DFT results

hybrid DFT (HSE06) run on Al4PAsSb2 [Amm2], Cd substituting for Al (next to 2 As and 2 Sb), 1 in 24 finished: theoretical width of the largest electronic gap close to EF = 0.990 eV, theoretical energy separation between the highest filled and lowest empty states = 0.000 eV
DFT (r2SCAN) run on Hf4C2SbTe [P-6m2, #187], substitutional Si on the Sb site, 1 in 4 finished: energy of substitution = 0.44 eV
DFT (LDA) run on Ba5NbN4F2 [Amm2], P substituting for N (4-fold site), 1 in 16 (remark: doubtful: it includes the strain energy of another functional's geometry) finished: energy of substitution = 1.15 eV
hybrid DFT (HSE06) run on In3Au3Pd2 [P31m, #157], substitutional Cd on the Au site, 1 in 9 (remark: doubtful) finished: mean density of states in a window of roughly ±0.4 eV centred on EF = 0.211 states/eV per atom
PET-OMAD-S (machine-learned potential) run on Cu2AgPd3 [P4/mmm, #123], neutral Cu-on-Pd antisite (8-fold site), 24-atom cell, from the pure elements finished: defect formation enthalpy ΔHf = 0.03 eV
hybrid DFT (HSE06) run on PdPt4Zr [Cmcm, #63] finished: theoretical band gap Eg = 0.00 eV
DFT-PBEsol run on TaHf2Si2 (100) surface [P4/mbm, #127], 6.8 Å film finished: mean density of states in a window of roughly ±0.2 eV centred on EF = 0.881 states/eV per atom
DFT-PBEsol run on Ge7S3Se2Te2 [Cm, #8], neutral Se-on-Ge antisite (site 5 of 7), 42-atom cell, from the pure elements (remark: doubtful) finished: defect formation enthalpy ΔHf = 0.86 eV
DFT (r2SCAN) run on BaGa2Ge2 [P-3m1], (10-11) surface, 13.4 Å film finished: theoretical band gap Eg = 0.00 eV
DFT (r2SCAN) run on MnZrP (010) surface [Pnma, #62], 5.4 Å film (remark: doubtful) finished: E_surf = 1.97 J m-2
DFT-PBEsol run on chalcopyrite CdGeAs2 [I-42d], Te substituting for As, 1 in 16 finished: energy of substitution = 0.43 eV
DFT-PBEsol run on Sc2SrO4 [Fd-3m, #227], substitutional Cd on the Sc site, 1 in 8 finished: net spin magnetization integrated over the cell = 0.998 μB, highest spin magnetic moment among all atomic sites = 0.161 μB
r²SCAN+SOC run on AuURbSe3 (110) surface [Cmcm, #63], 7.9 Å film (remark: doubtful: it includes the strain energy of another functional's geometry) finished: E_surf = 0.45 J m-2
DFT (LDA) run on Bi2Sb4S2Te7 [P3m1, #156], substitutional Cl on the Te site (site 5 of 7), 1 in 21 finished: theoretical energy separation between the highest filled and lowest empty states = 0.000 eV
HSE12s+SOC run on Al5RhRu4, thin (110)-oriented layer, about 9 Å thick ({310} on the underlying cubic axes), with Ga for the outermost Al finished: mean density of states in a window of roughly ±0.2 eV centred on EF = 0.448 states/eV per atom
DFT (r2SCAN) run on InAl4As2Sb3 [Cm, #8] finished: average volume per atom = 27.8 Å^3/atom
DFT (LDA) run on InNiBi [F-43m], (110) surface, 4.5 Å film finished: E_surf = 0.90 J m-2
hybrid DFT (HSE06) run on GaAl3Mg2S4Se4 [P1, #1] finished: crystal density = 3.179 g/cc, mean nearest-neighbour distance = 2.332 Å, cell parameter a = 6.571 Å, lattice parameter b = 6.623 Å, lattice constant c = 8.001 Å, mean bond length at the Ga site for 4-fold coordination = 2.350 Å
PBEsol+DMFT run on YMn2Si2 [I4/mmm], Ga substituting for Si, 25% Ga finished: maximum long-time d-shell magnetic moment in the paramagnetic phase = 2.027 μB, instantaneous d-shell moment (maximum over sites) = 2.672 μB
BLYP run on Ga2In2IrSr [Pmma, #51] finished: mean density of states in a window of roughly ±0.4 eV centred on EF = 0.297 states/eV per atom
DFT-PBEsol run on PdVTe4 [Cm, #8] (remark: doubtful: it includes the strain energy of another functional's geometry) finished: formation enthalpy = -0.24 eV per atom
r²SCAN+rVV10 run on Mo4S3Te5 [Cm, #8] finished: cell parameter a = 28.02 Å, lattice parameter b = 3.400 Å, lattice constant c = 5.881 Å, crystal density = 6.776 g/cc, mean nearest-neighbour distance = 2.545 Å, cell angle beta (conventional cell) = 102.0 degrees
hybrid DFT (HSE06) run on MgBa2H6 [Fm-3m, #225], substitutional Sb on the Mg site, 1 in 8 (remark: doubtful: it includes the strain energy of another functional's geometry) finished: energy of substitution = 4.81 eV
DFT-PBEsol run on Bi2Sc2La2P (100) surface [I4/mmm, #139], 7.3 Å film finished: E_vac − EF = 3.33 eV